[PBEsol ΔSCF on r²SCAN+rVV10 geometries] clean Rh(111) surface, surface Rh atom (bonded to 9 Rh, and to Cl and W of the adsorbate; 0.1 Å above the adsorbate-free surface's top heavy atom; one of 2 alike) beside the adsorbed product of the step WCl4* → WCl3* + Cl* (earlier: WCl5 dissociates at its bond to Cl), coverage 1.01 per nm² (remark: its lab check passed, but had no case like this; the product may have lower forms): Rh 3d5/2 binding energy (referenced to the Fermi level, calibrated to one measured line) = 306.80 eV, Rh 3d5/2 binding energy shift relative to the substrate peak = -0.42 eV